Calculated properties

Cd2SnS3 (Immm)
functional: PBEsol
cell volume per atom: 21 Å³ per atom

Bi<sub>3</sub>Rh<sub>4</sub>Ti<sub>4</sub>As (P-43m)
functional: LDA
optical transition energy (median): 2.514 eV

C<sub>2</sub>Cl<sub>3</sub>N (P2<sub>1</sub>/c), at 1.5 GPa
functional: HSE06+D3(BJ)
theoretical E<sub>g</sub> (direct): 5.883 eV

Fe<sub>2</sub>ScY<sub>5</sub>O<sub>2</sub> (Amm2), on the lattice of Y5ScGa2O2
functional: HISS
magnetic moment: 0.4 μB per atom

Zr<sub>2</sub>ScLiO<sub>6</sub> (R3)
functional: PBEsol
D<sub>calc</sub>: 4.634 g/cc
nearest-neighbor distance averaged over all atoms: 2.048 Å
cell length a: 5.352 Å
unit-cell parameter c: 14.32 Å
average of the 6 shortest interatomic distances from the Zr site: 2.106 Å

Ru<sub>3</sub>V (I4/mmm)
functional: r2SCAN
ΔE<sub>f</sub>: -0.1 eV per atom

Sn<sub>2</sub>CdMgO<sub>6</sub> (R3)
functional: MS1
electron band mass: 0.24 m_0

Ti3CoPt2Si3 (P3m1)
functional: rMS-RPBEl
remark: doubtful: the average over energy may be far from the value at the Fermi level itself, and can even change the other way
density of states within about 0.2 eV of the Fermi energy: 0.544 states/eV per atom

CuPt<sub>4</sub>CoRu<sub>2</sub> (P4/mmm)
functional: PET-OMat-S (machine-learned potential)
elastic modulus C<sub>44</sub>: 109.4 GPa
Voigt-Reuss-Hill Poisson ratio ν<sub>VRH</sub>: 0.312
polycrystalline longitudinal sound velocity: 4.692 km s⁻¹
S-wave velocity of the polycrystalline material: 2.454 km s⁻¹
θ<sub>D</sub> from elastic constants: 337.6 K

GaNiHf<sub>4</sub>N<sub>2</sub> (P-6m2)
functional: LDA
density of states within about 0.2 eV of the Fermi energy: 0.607 states/eV per atom

In<sub>2</sub>Pd<sub>2</sub>AgNi (P3m1)
functional: PBEsol
ΔE<sub>f</sub>: -0.3 eV per atom

SbSeI (antimony selenide iodide) (Pnma), +1.5% biaxial strain in the (001) plane
functional: PET-MAD-S 1.6+D3(BJ) (machine-learned potential)
E<sub>strained</sub> − E<sub>unstrained</sub>: 1.561 meV/atom
average in-plane stress (tensile positive): 0.511 GPa